[SOGGA] Ba4AsBr5 (Immm): B0 = 23 GPa
[r²SCAN+D3(BJ)] triclinic IAtCl2 (P-1): B0 = 10 GPa
[r2SCAN] MgAgAs-type LuNiSb: B0 = 106 GPa
[r2SCAN] Cd3SbCl3 (Pm-3m), on the lattice of Cd3SbBr3: B0 = 33 GPa
[PBEsol] trigonal ordered LiNbSe1.5S0.5 (P3m1): B0 = 78 GPa
[MACE-MPA-0 (machine-learned potential)] rhombohedral Co2In2SnSb (R3m): B0 = 85 GPa
[PET-OMat-S (machine-learned potential)] Ru3Ni (P4/mmm): B0 = 261 GPa
[PET-OMat-S (machine-learned potential)] orthorhombic MnRePt6Ni (Fmm2): B0 = 222 GPa
[SevenNet-0 (machine-learned potential)] tetragonal MgSb2O6 (P-421m), on the lattice of MgBi2O6: B0 = 65 GPa
[r2SCAN] cubic ordered Mg0.25Hg0.75S (P-43m): B0 = 59 GPa
[PBEsol] cubic Sn3P4 (P-43m): B0 = 43 GPa
[MACE-MPA-0 (machine-learned potential)] tetragonal La2Lu2In2O (I4/mmm): B0 = 58 GPa
[PET-OMat-S (machine-learned potential)] Ir8Ni3 (C2/m): B0 = 300 GPa
[SevenNet-0 (machine-learned potential)] double perovskite Cs2KAgF6 (remark: doubtful: the cell is unstable against strain in DFT): B0 = 29 GPa
[MACE-MPA-0 (machine-learned potential)] monoclinic Y5HfN6 (C2/m): B0 = 172 GPa
[MACE-MPA-0 (machine-learned potential)] orthorhombic ordered Sr0.5Ca0.5Bi3 (Amm2): B0 = 43 GPa
[r2SCAN] orthorhombic ZrRhPdPt (Pmmm): B0 = 220 GPa
[SevenNet-0 (machine-learned potential)] monoclinic ordered Ta0.5Nb0.5N (Pm), Pm order with 42% unlike pairs: B0 = 284 GPa
[SevenNet-l3i5+D3(BJ) (machine-learned potential)] orthorhombic InAl5SbAs5 (Pmm2): B0 = 66 GPa
[r2SCAN] trigonal Ba3SrFe2Se9 (P3m1) (remark: not the ground state): B0 = 38 GPa
[rVV10] rhombohedral HfNbZrS6 (R3): B0 = 42 GPa
[r2SCAN] SrLa2PbO6 (R-3): B0 = 85 GPa
[SevenNet-0+D3(BJ) (machine-learned potential)] monoclinic ordered Sr0.5Ca0.5AgO2 (C2/c): B0 = 87 GPa
[r2SCAN] monoclinic Mg6S5Se (C2/m): B0 = 78 GPa
[LDA] AsInS2 (R3m) (remark: doubtful: it relaxed to a cell whose proportions differ from the given one's by over 8%): B0 = 41 GPa
[PET-OMAD-S (machine-learned potential)] tetragonal Mo3Pd2 (I4/mmm): B0 = 248 GPa
[PET-OMat-S (machine-learned potential)] NiCo2Al3 (I4/mmm): B0 = 167 GPa
[MACE-MPA-0 (machine-learned potential)] W3CrMn8 (P3m1): B0 = 214 GPa
[r2SCAN] tetragonal ZrPd (P4/nmm): B0 = 130 GPa
[PBEsol] rhombohedral ordered ZnS0.25Te0.75 (R3m): B0 = 54 GPa
[PBEsol] SrPbCr2O8 (I-4m2): B0 = 65 GPa
[PET-OMat-S (machine-learned potential)] cubic Ba2PdS (Fd-3m): B0 = 34 GPa